Calculated properties

cubic CsPbBr3 (space group Pm-3m) | PBE+SOC | calculated band gap 0.6 eV